CaYMgGa (F-43m, No. 216) | DFT (r2SCAN) | wavelength (dip in reflectance): 740 nm | reflectance (dip in reflectance): 50 %
Cs2CeCu2Se4 (C2/m) | r2SCAN+rVV10 | electron mass (along b): 7.3 m_e
CsHB2P2O9 (P21/c) | DFT (r2SCAN) | nearest neighbours (H–O): 1.04 Å | nearest neighbours (B–O): 1.41 Å | nearest neighbours (P–O): 1.49 Å | nearest neighbours (Cs–O): 3.13 Å
MgHfPd4Zn2 (P4/mmm, No. 123) | DFT (r2SCAN) | quadrupole coupling size (Hf): 548 MHz | highest NQR line (Hf): 117 MHz | field gradient Vzz (Pd): 4.81 ×10²¹ V/m² | field gradient's asymmetry (Pd): 0.27 | quadrupole coupling size (Pd): 76.8 MHz | highest NQR line (Pd): 22.7 MHz
Rb2LiPuCl6 (Fm-3m, No. 225) | r2SCAN+rVV10 | energy of formation: -2.36 eV per atom
RbLaTiSe4 (P21/m) | hybrid DFT (HSE06) | calculated band gap: 2.53 eV
Cr3PdPt12 (P4/mmm, No. 123) | DFT (r2SCAN) | sizes of spin moments (with spin-orbit coupling, Pd): 0.23 μB
Tl2(OH)Cl (P21/m, No. 11) | hybrid DFT (HSE06) | calculated least direct gap: 2.94 eV | calculated band gap with spin-orbit coupling: 2.57 eV | calculated least direct gap with spin-orbit coupling: 2.80 eV